Calculated properties

## diffusion of the pair of substitutional Zn and a vacancy on Al sites along the Σ5 (310)[001] symmetric tilt grain boundary in CsCl-type IrAl
PBEsol results
remark: not checked against measurements
segregation energy referenced to the identical defect in bulk IrAl (negative values favor segregation): 0.27 eV